Computed values

With PBEsol+D3(BJ), we obtain for trigonal ordered GaSe0.625S0.375 (No. 156) (+2% biaxial strain in the (0001) plane) an energy relative to the unstrained cell of 6.381 meV/atom and a mean in-plane stress, positive in tension of 2.368 GPa.

Calculations on tetragonal Zn5Cu4 (No. 139) (-1% biaxial strain in the (001) plane) with r2SCAN meta-GGA (remark: doubtful) yield an energy relative to the unstrained cell of 0.373 meV/atom.

With r2SCAN+D3(BJ), we obtain for monoclinic C5FeO5 (No. 15) (-2.4% biaxial strain in the (100) plane) an energy relative to the unstrained cell of 1.214 meV/atom and a mean in-plane stress, positive in tension of -0.590 GPa.

With EAM (force field), we obtain for L10 CuAu (+1.6% uniaxial strain along [110]) (remark: doubtful: it relaxed to a cell whose proportions differ from the given one's by over 8%) an energy relative to the unstrained cell of 0.886 meV/atom and a uniaxial stress, positive in tension of 1.253 GPa.

Calculations on Be2Zn3S5 (R3m) (+1.2% uniaxial strain along [0001]) with PET-OMAD-S+D3(BJ) (machine-learned potential) yield an energy relative to the unstrained cell of 1.107 meV/atom and a uniaxial stress, positive in tension of 1.765 GPa.

Calculations on rhombohedral AuRbF6 (No. 148) (-0.5% biaxial strain in the (0001) plane) with DFT (PBEsol) yield an energy relative to the unstrained cell of 0.423 meV/atom and a mean in-plane stress, positive in tension of -0.185 GPa.

With r2SCAN meta-GGA, we obtain for orthorhombic ordered Cs2CaCl2I0.5Br1.5 (No. 38) (-1% uniaxial strain along [010]) an energy relative to the unstrained cell of 0.451 meV/atom and a uniaxial stress, positive in tension of -0.320 GPa.

Calculations on Pb7S3Se3Te (R3m) (+2% biaxial strain in the (0001) plane) with r2SCAN meta-GGA yield an energy relative to the unstrained cell of 5.198 meV/atom and a mean in-plane stress, positive in tension of 1.447 GPa.

Calculations on wolframite InTaO4 (P2/c) (+1.5% shear strain between [100] and [010]) with AM05 yield an energy relative to the unstrained cell of 0.579 meV/atom and a shear stress of 0.999 GPa.

Calculations on pyrite-type SiN2 (+2.4% biaxial strain in the (001) plane, other dimensions held) with DFT (PBEsol) yield an energy relative to the unstrained cell of 21.14 meV/atom and a mean in-plane stress, positive in tension of 18.39 GPa.

With PET-OMat-S (machine-learned potential), we obtain for tetragonal ordered W1.5Mo0.5CuAl5 (No. 123) (+0.5% biaxial strain in the (001) plane) an energy relative to the unstrained cell of 0.802 meV/atom and a mean in-plane stress, positive in tension of 1.730 GPa.

Calculations on an ultrathin sheet of AgSbGa2S5 (+2% biaxial strain in its plane) with DFT (PBEsol) (remark: doubtful) yield an energy relative to the unstrained cell of 4.231 meV/atom.

With SevenNet-l3i5 (machine-learned potential), we obtain for Au7Ni2 (P-31m) (-1% uniaxial strain along [1-100]) an energy relative to the unstrained cell of 0.417 meV/atom and a uniaxial stress, positive in tension of -0.847 GPa.

Calculations on monoclinic ordered Ge3Sn0.5Si1.5C3 (No. 6) (-1% biaxial strain in the (001) plane) with PET-OMat-S (machine-learned potential) yield an energy relative to the unstrained cell of 3.092 meV/atom and a mean in-plane stress, positive in tension of -3.461 GPa.

With DFT (PBEsol), we obtain for LuZnPO (R-3m) (-2.4% uniaxial strain along [0001]) an energy relative to the unstrained cell of 5.180 meV/atom and a uniaxial stress, positive in tension of -4.372 GPa.

Calculations on rhombohedral CuTcF6 (No. 148) (+1.5% biaxial strain in the (0001) plane) with DFT (PBEsol) yield an energy relative to the unstrained cell of 0.153 meV/atom and a mean in-plane stress, positive in tension of 0.528 GPa.

Calculations on orthorhombic ordered Sn0.25Si0.75O2 (No. 71) (-2.25% uniaxial strain along [100]) with rigid-ion Morse (force field) yield an energy relative to the unstrained cell of 6.229 meV/atom and a uniaxial stress, positive in tension of -9.856 GPa.

Calculations on rhombohedral Co3MoSi4 (No. 146) (-1.5% biaxial strain in the (10-10) plane) with MACE-MPA-0 (machine-learned potential) yield an energy relative to the unstrained cell of 6.510 meV/atom and a mean in-plane stress, positive in tension of -5.970 GPa.

Calculations on tetragonal Ni3Pd3GeSi5 (No. 99) (-2.4% uniaxial strain along [110]) with SevenNet-l3i5 (machine-learned potential) (remark: doubtful: it relaxed to a cell whose proportions differ from the given one's by over 8%) yield an energy relative to the unstrained cell of 4.333 meV/atom and a uniaxial stress, positive in tension of -4.496 GPa.

Calculations on Ti5Al11 (P4mm) (+2.4% uniaxial strain along [110]) with EAM (force field) yield an energy relative to the unstrained cell of 4.052 meV/atom and a uniaxial stress, positive in tension of 3.049 GPa.

With MACE-MPA-0 (machine-learned potential), we obtain for tetragonal RuCaSr2O6 (No. 87) (-1.6% biaxial strain in the (001) plane) an energy relative to the unstrained cell of 4.516 meV/atom and a mean in-plane stress, positive in tension of -3.245 GPa.

With r2SCAN meta-GGA, we obtain for MgGa2HfO6 (R3) (+3% uniaxial strain along [0001], other dimensions held) an energy relative to the unstrained cell of 8.117 meV/atom and a uniaxial stress, positive in tension of 8.282 GPa.

Calculations on TiSe (Pnma) (+1.6% uniaxial strain along [001], other dimensions held) with PET-OMat-S (machine-learned potential) yield an energy relative to the unstrained cell of 2.153 meV/atom and a uniaxial stress, positive in tension of 2.432 GPa.

With r2SCAN meta-GGA, we obtain for orthorhombic Ag2GeS3 (No. 36) (-3.6% uniaxial strain along [010]) an energy relative to the unstrained cell of 3.896 meV/atom and a uniaxial stress, positive in tension of -1.517 GPa.

Calculations on monoclinic ordered Sr0.5Ca0.5Mg2O3 (No. 12) (+1% biaxial strain in the (001) plane) with r2SCAN meta-GGA yield an energy relative to the unstrained cell of 1.931 meV/atom and a mean in-plane stress, positive in tension of 2.835 GPa.

Calculations on monoclinic Ga4InCu2 (No. 12) (-1.5% biaxial strain in the (100) plane) with SOGGA (remark: doubtful) yield an energy relative to the unstrained cell of 2.880 meV/atom.

Calculations on KNbO3 (Amm2) (+3% shear strain between [001] and [100]) with HSE06 hybrid DFT yield an energy relative to the unstrained cell of 3.065 meV/atom and a shear stress of 2.636 GPa.

Calculations on monoclinic PdCo4Fe3 (No. 6) (+1.5% biaxial strain in the (001) plane, other dimensions held) with EAM (force field) yield an energy relative to the unstrained cell of 6.305 meV/atom and a mean in-plane stress, positive in tension of 5.538 GPa.

Calculations on hcp aluminium (No. 194) (-0.8% uniaxial strain along [0001]) with r2SCAN meta-GGA (remark: doubtful: the k-mesh, or the interpolation on it, may be too coarse) yield an energy relative to the unstrained cell of 0.699 meV/atom and a uniaxial stress, positive in tension of -1.728 GPa.

Calculations on monoclinic ordered Mo0.5W0.5Pt2 (No. 12) (-0.8% biaxial strain in the (100) plane) with PET-MAD-S 1.6 (machine-learned potential) yield an energy relative to the unstrained cell of 3.559 meV/atom and a mean in-plane stress, positive in tension of -4.651 GPa.

With r2SCAN meta-GGA, we obtain for monoclinic ordered GeSe0.25Te0.75 (No. 8) (+1.8% shear strain between [010] and [001]) an energy relative to the unstrained cell of 1.256 meV/atom and a shear stress of 0.874 GPa.

Calculations on tetragonal Pd5Pt2Fe2Mn (No. 99) (-0.8% biaxial strain in the (001) plane) with SevenNet-0 (machine-learned potential) yield an energy relative to the unstrained cell of 0.555 meV/atom and a mean in-plane stress, positive in tension of -0.830 GPa.